We ran r²SCAN-L on a neutral Ga-on-Pt antisite (site 1 of 4) in Ca2Pt7GaP3 (space group I-4m2) (26-atom cell, from the pure elements) (remark: doubtful: it includes the strain energy of another functional's geometry) and found that its energy of formation is 0.93 eV.

We ran PET-OMAD-S (machine-learned potential) on a V$_{Ag}^{×}$ center in Ag$_{2}$BBaSe$_{4}$ (space group I$\bar{4}$2m) (32-atom host supercell, chemical potentials taken from the elemental phases) and found that its energy of formation is 0.63 eV.

We ran r2SCAN on a V$_{Ru}^{×}$ center (next to 6 Al and 2 Ti) in Al$_{5}$Ru$_{6}$Ti (space group I4/mmm) (24-atom host supercell, chemical potentials taken from the elemental phases) and found that its energy of formation is 1.71 eV.

When a neutral Zn vacancy (site 1 of 2) in MgIr4Zn2Ga (space group P4/mmm) (32-atom cell, from the pure elements) is calculated with PET-OMat-S (machine-learned potential), the energy of formation is 2.69 eV.

We ran r2SCAN on a neutral H interstitial in Mg3Ga (space group P-6m2) (48-atom cell, Mg-rich) and found that its energy of formation is 0.15 eV.

We ran MACE-MPA-0 (machine-learned potential) on a V$_{Ni}^{×}$ center (site 2 of 4) in Ni$_{9}$Sb$_{2}$Ti (space group P4/mmm) (48-atom host supercell, chemical potentials taken from the elemental phases) and found that its energy of formation is 0.54 eV.

When a V$_{Ag}^{×}$ center in AgAsRb$_{2}$S$_{4}$ (space group P$\bar{1}$) (32-atom host supercell, chemical potentials taken from the elemental phases) is calculated with MACE-MPA-0+D3(BJ) (machine-learned potential), the energy of formation is 0.56 eV.

We ran MACE-MPA-0 (machine-learned potential) on a W$_{Ru}^{×}$ center (site 1 of 3) in Mo$_{2}$Ru$_{5}$W (space group Fmm2) (32-atom host supercell, chemical potentials taken from the elemental phases) and found that its energy of formation is 0.50 eV.